When HfO2: monoclinic HfO2 with 2 N and 1 Si added, and 1 Hf and 1 O removed, structure c98f08 is calculated with PBEsol, the energy from the start is -0.23 eV. We ran PBEsol on MgO: MgO with 2 B, 1 C and 2 O added, and 2 Mg removed, structure 5e1156 and found that its energy from the start is 0.18 eV. When InP: the InP(110) surface with 2 O, 1 Si and 2 H added, structure 4fdb9b is calculated with PBEsol, the energy from the start is -0.62 eV. When Ru: the Ru(0001) surface with 1 C and 1 O added, structure 5900eb is calculated with PBEsol, the energy from the start is -1.17 eV. We ran DFT-r2SCAN on Ge: germanium with 2 O added and 1 Ge removed, in charge state −2, structure d24275 and found that its energy from the start is 0.00 eV. We ran DFT-r2SCAN on Si: the Si(001) surface with 1 As, 1 Si and 2 H added, structure b66d82 and found that its energy from the start is -2.90 eV. We ran PBEsol on model 504557 of an alpha-quartz SiO<sub>2</sub> cell with 1 nitrogen and 3 hydrogen atoms inserted and a total charge of +1 and found that its energy from the start is -5.90 eV. When SiC: 4H-SiC with 3 Si added and 2 C removed, structure ff9d24 is calculated with PBEsol, the energy from the start is -2.02 eV. When MoTe2: monolayer MoTe2 with 3 Mo added, structure 429b9e is calculated with PBEsol, the energy from the start is -1.43 eV. When GaN: GaN with 1 C added and 2 N removed, in charge state −1, structure 50469e is calculated with DFT-r2SCAN, the energy from the start is 0.13 eV. When AlN: AlN with 1 Sc and 2 H added, and 1 Al removed, in charge state +2, structure b56cad is calculated with PBEsol, the energy from the start is -1.08 eV. When ZrO2: monoclinic ZrO2 with 1 Cl, 1 Nb and 1 O added, and 1 Zr removed, structure dcb401 is calculated with DFT-r2SCAN, the energy from the start is -0.05 eV. When Cu: the Cu(111) surface with 1 Cl, 2 O and 1 H added, structure 7f37fd is calculated with PBEsol, the energy from the start is 1.18 eV. We ran PBEsol on MoS2: monolayer MoS2 with 2 C and 1 O added, and 2 S removed, structure 3b6c63 and found that its energy from the start is -1.04 eV. When WS2: monolayer WS2 with 3 S removed, structure feefbb is calculated with PBEsol, the energy from the start is -0.03 eV. When InSe: monolayer InSe with 2 O and 1 H added, and 1 In and 1 Se removed, structure 2bf3a0 is calculated with PBEsol, the energy from the start is -0.24 eV.